Simulation summary

- AlBNP (space group P-6m2), +1.5% biaxial strain in the (0001) plane: PBE+D3(BJ) strain perpendicular to the (0001) plane -0.469 %
- calcium manganese tin oxide CaMnSnO4 (space group Imma, orthorhombic), +3% [100] uniaxial strain: DFT (LDA) maximum local spin moment 4.363 μ_B, strain energy Es 4.200 meV/atom, axial stress under uniaxial loading (tensile positive) 3.177 GPa